We ran DFT (LDA) on a Zr_Sc center in C14 Laves phase ScTc2 (P63/mmc, No. 194) (site fraction 1/12) and found that its density of states within about 0.4 eV of the Fermi level is 0.938 states/eV per atom.